iridium indium antimonide (IrInSb) (F-43m, No. 216)
functional: r2SCAN
Ir–In nearest-neighbor distance: 2.76 Å
Ir–Sb nearest-neighbor distance: 2.76 Å

CoMn(PO4)2 (P1, No. 1)
functional: r2SCAN+U
P–O nearest-neighbor distance: 1.49 Å
Mn–O nearest-neighbor distance: 1.83 Å
Co–O nearest-neighbor distance: 1.87 Å

CaCr2Al9 (P6/mmm)
functional: r2SCAN
Cr–Al nearest-neighbor distance: 2.54 Å
closest Ca–Ca contact distance: 2.99 Å

barium rhodium iridium arsenide (BaRhIrAs2) (I-4m2, No. 119)
functional: r2SCAN
Ir–As nearest-neighbor distance: 2.45 Å
Rh–As nearest-neighbor distance: 2.45 Å
Ba–As nearest-neighbor distance: 3.43 Å